DFT results

According to r²SCAN+rVV10, Ag2 Cu2 O5 Se1 in P-1 has a density of 6.27 g/cm3, an energy relative to competing phases of 53 meV per atom and a crystal binding energy relative to isolated atoms of 3.78 eV per atom.